Computed values

We ran PET-OMAD-S (machine-learned potential) on orthorhombic ZnMgO2 (space group Cmmm, #65) (+0.75% biaxial strain in the (001) plane) and found that its E(ε) − E(0) is 0.539 meV/atom and its average in-plane stress (tensile positive) is 0.935 GPa.